GaN, Co-for-Ga substitution (Co$_{Ga}$), charge +1, spin 5/2, about C3v symmetry, nucleus: Ga with 4 N at 1.93 to 1.98 Å, 3.2 Å from the atom with the most spin, mean of 6 alike / r²SCAN on HSE06 geometries / e²qQ/h for ⁶⁹Ga 13.1 MHz / ∫(ρ↑ − ρ↓) dV over the atom's Voronoi cell 0.011 electrons